First-principles data

According to r²SCAN+rVV10, Li2Sn2TeSe2 in R-3m, no. 166 has a magnetic moment of 0.00 μB/atom.
At the GGA-PBEsol level, Sr3SiO5 (tristrontium silicate) in Pa-3, no. 205 shows a bulk elastic modulus of 95 GPa.
At the the study of doping limits (r²SCAN+rVV10, against HSE06's band edges) level, HgCd2Te2Se in Cmc21 shows an n-type pinning energy below the CBM of -0.32 eV, a p-type pinning energy relative to the VBM of -0.22 eV and a minimum of the electron and hole doping limits of -0.32 eV.
According to HSE, Au2ScInO4 in P-3m1 has a calculated VBM–CBM gap of 1.43 eV.
At the r²SCAN+rVV10 level, Si2O3Se in Cm shows a volumetric mass density of 2.82 g/cc, an energy above the lowest-energy combination of other phases of 123 meV/atom and an E_coh of 5.77 eV atom⁻¹.
At the r²SCAN+rVV10 level, NaSr2Zr5Zn14 in R3m shows a magnetic moment of 0.00 μB/atom.
According to RPBE, the (105) surface of Fe5Al4Si in P4/mmm has a DFT-RPBE adsorption energy Ead of molecularly adsorbed N2 of -0.39 eV.
According to r²SCAN, an isolated Cu solute atom in ReOs in Pmma, no. 51 has an enthalpy of solution of Cu of 0.88 eV, an enthalpy of solution of Cu at saturation of 0.88 eV, a Cu solute misfit volume ΔV of -1.8 Å3 and an excess of the dissolution enthalpy at saturation over its element-referenced value of 0.00 eV.
According to r²SCAN, MgWO4·H2O in C2/c, no. 15 has a heat of formation of -2.08 eV atom⁻¹.
According to r²SCAN+rVV10, Ga4SbAs3 in I-42m, no. 121 has a volumetric mass density of 5.43 g/cc and an E_coh of 3.38 eV atom⁻¹.
At the r²SCAN level, NaNb24C12O8 in P-3m1, no. 164 shows a modulus of elasticity in shear of 63 GPa and a Young's modulus of elasticity of 157 GPa.
According to r²SCAN, with faces that a learned potential relaxed and DFT didn't, CaMnC in P4/mmm, no. 123 has a formation energy of a 5 nm nanoparticle from MLIP-relaxed slabs (no DFT relaxation) of 0.224 eV atom⁻¹.